HSE06 gives PtSrGe3 (No. 107) a calculated band gap of 0.00 eV. Experiment gives it a band gap of 0 eV (BaNiSn3 type, a metal, no gap).

r2SCAN gives NaZnCl3 (R-3) a volume of 22.0 Å³ per atom.

WC predicts that CsNO2 (Cm) has a calculated band gap of 2.52 eV.

RPA@r2SCAN gives KNO2 (No. 8) a formation energy of -0.97 eV per atom. In the lab, it shows a formation enthalpy of -370.2 kJ/mol (monoclinic, 298 K).

HSE06 predicts that RuTi3 (No. 63) has a density of states within about 0.2 eV of the Fermi level of 0.558 states/eV per atom.

r2SCAN predicts that TaLi3Se2Te2 (No. 35) (uniaxial [010] strain of +1.5%) has a longest distance from Li to its first shell of neighbours of 3.290 Å and a mean transverse strain of -0.405 %.

PBEsol predicts that Sr2Au (Fm-3m) has a density of states within about 0.2 eV of the Fermi level of 1.016 states/eV per atom, a mean Fermi velocity of 3.712 10⁵ m/s, a shear modulus (Hill average) of 6.28 GPa, a Young's modulus (Hill average) of 17.46 GPa, an elastic constant C11 of 54.77 GPa and an elastic constant C12 of 12.50 GPa.

HSE06 predicts that ordered K0.5Na0.5CuTe0.5Se0.5 (No. 12) has a mean distance from Te to its 3 nearest neighbours of 2.567 Å and a mean distance from Se to its 3 nearest neighbours of 2.419 Å.